Simulation summary

## Li₄NiHg₂Sn [R3m, No. 160]
DFT-PBEsol results
cell volume per atom: 16.1 Å³/atom